DFT results

Formula & Symmetry & Functional & Result \\
\hline
orthorhombic TeO₃ & Pnna & DFT (r2SCAN) & elastic constant C44 63.2 GPa; elastic constant C55 61.5 GPa; elastic constant C66 22.1 GPa \\
LaAuAsO & P4/nmm & DFT (r2SCAN) & shortest La–O bond length 2.40 Å; shortest Au–As bond length 2.64 Å \\
orthorhombic Fe₅Ga₃Sn₂ & Cmcm & DFT (r2SCAN) & resistivity × MFP, worst axis 22.3 ×10⁻¹⁶ Ω m²; charge-current spin polarization Pj 69 % \\
triclinic RbCuUS₄ & P-1 & DFT (r2SCAN) & distance to the convex hull 45 meV/atom; cohesive energy per atom 4.38 eV atom⁻¹; density 5.02 g/cm³; spin-orbit-corrected formation energy per atom -1.257 eV atom⁻¹ \\